Calculated properties

At the TPSS level, LiLaS2 in No. 141 shows a conduction-band effective mass of 0.76 m0.